First-principles data

Compound	Symmetry	Method	Reflectivity (450 nm) [%]	Reflectivity (550 nm) [%]	Reflectivity (633 nm) [%]	Reflectivity (650 nm) [%]
Ti2WSi2	P4/mbm	r²SCAN	47	49	49	50
Ba2CuZnSn2	P-6m2	r²SCAN	29	41	55	55
C14 Laves phase YRe2	-	r²SCAN	55	60	66	66
AgTi3Se6	R-3	r²SCAN	29	28	36	36
ZnIn8Sn2	C2/m	r²SCAN	88	87	87	87
YCu9Ga2	I41/amd	r²SCAN	55	61	71	73
Mg3CuAu2	Cmmm	r²SCAN	85	86	85	84
Sc5Rh6Zn	Immm	r²SCAN	34	45	57	59
Ru2GaGe	Fm-3m	r²SCAN	51	41	32	30
LaPtCuGe2	I-4m2	r²SCAN	41	45	45	46
Mg4Pd3Au2	C2/m	r²SCAN	52	61	73	74
Ni6Ge2Sb	P-62m	r²SCAN	39	52	57	58
Mn2GaSe4	Fd-3m	r²SCAN	29	24	18	17
HfCrFe	Imma	r²SCAN	56	59	60	60
Pd5BiSe	P4/mmm	r²SCAN	54	57	57	58
Pd2GaBi	Pmmn	r²SCAN	56	60	64	65